Simulation summary

Bi2Mg4O9(10-14) slab (P-3c1) | r²SCAN | surface energy per unit area 1.38 J/m²
alpha-SrAl2O4 | Boltzmann equation in r2SCAN | fractional contribution of intermode tunnelling to κ_ph at T = 300 K from the phonon Boltzmann equation in r2SCAN 20.46 % | ratio of largest to smallest principal lattice thermal conductivity at 300 K from the phonon Boltzmann equation at the r²SCAN level 1.15 | smallest principal value of the lattice thermal conductivity tensor at 300 K from the Boltzmann transport equation with r²SCAN 2.51 W/mK | mean relative spectral width of the phonon modes at 300 K from Boltzmann transport theory at the r²SCAN level 2.25 % | average lattice thermal conductivity at 300 K (r2SCAN) 2.73 W/mK
β-Ge3N4 (P63/m) | r²SCAN | lowest optical phonon frequency 113 cm^-1 | width of the negative-permittivity region between 770 and 1250 cm⁻¹ 120.8 cm^-1
ordered Hf0.875Ti0.125O2 (P-1) | r²SCAN | bulk elastic modulus 203 GPa
MgCN2 (R-3m) | rev-vdW-DF2 | formation enthalpy -0.72 eV per atom [experimental value: formation enthalpy -61 kcal/mol (298 K)]
Sr3CaN2Cl2 (Cm) | r²SCAN | static ε_r 13.6
K2Te (Fm-3m), (110) surface | r2SCAN+rVV10 | surface energy per unit area 0.27 J/m²
Ga2TeSe2(110) slab (I41md) | r²SCAN (remark: may be polar) | surface energy per unit area 0.58 J/m²